DFT results

With HSE06 hybrid DFT, we obtain for orthorhombic Cr₃CN in Cmcm, No. 63 a calculated band gap of 0.00 eV.

With HSEsol, we obtain for the hexagonal Zr₃RhCo₂Ga₃(101̄0) surface in P6̄2m, No. 189 (18.0 Å film) a work function of 4.09 eV.